| Compound | System | Method | Remark | Reflected H kinetic energy [eV] | Fraction of incident energy retained by the reflected H [%] | Final polar angle of the scattered H atom relative to the surface normal [degrees] | Change in flight direction of the H projectile on reflection [degrees] |
|---|---|---|---|---|---|---|---|
| β-Si3N4(0001), bare and reconstructed | one impact of a neutral 25 eV H atom, incident along the normal, on a line that passes 1.78 Å from N 0.8 Å below the top and 0.46 Å from Si 1.9 Å below the top, slab at 0 K | r2SCAN molecular dynamics | not checked against measurements; one trajectory, not a mean | 22.87 | 91.5 | 66 | 114 |